{"compound": "BaLu3ZrN5", "space_group": "R3m, #160", "method": "DFT (r2SCAN)", "shear modulus [GPa]": 98, "Young's modulus [GPa]": 243}
{"compound": "Tl2SeO3", "space_group": "Cm, #8", "method": "r²SCAN+rVV10", "shear modulus [GPa]": 8, "Young's modulus [GPa]": 22}